Crystal, Space group, Case, Functional, Calculated electronic gap between occupied and empty levels [eV]
monoclinic Cd₄HgSeTe₄, Cm, -, rVV10, 0.023
tetragonal CdSe₄Y₂, I4₁/amd, "P dopant on a Se site (PSe), 1/16 substitution", DFT (LDA), 0.000
zinc-blende GeSi, -, "Na dopant on a Si site (NaSi), 1/27 substitution", r²SCAN+rVV10, 0.000
wurtzite indium antimonide, -, "Ir dopant on an In site (IrIn), x_Ir = 25%", DFT (LDA), 0.000